First-principles data

The recoil ejection of F from the surface of F/Si(100) at a coverage of 8.5 nm⁻² (substrate initially bare with p(2×2) buckled dimers) (single recoil event of 6.833 eV, outermost F knocked outward at 0° to the surface normal, 1 F-Si bond to the substrate, 1.18 nm² supercell at 0 K) was studied in r²SCAN molecular dynamics, where its E_kin,⊥ of the F atom at 6.78 fs equals 5.10 eV, its E_kin,⊥ of the F atom at 15.08 fs equals 3.11 eV, its E_kin,⊥ of the F atom at 25.89 fs equals 1.74 eV, its E_kin,⊥ of the F atom at 37.49 fs equals 1.11 eV, its E_kin,⊥ of the F atom at 54.84 fs equals 0.74 eV and its E_kin,⊥ of the F atom at 74.4 fs equals 0.58 eV.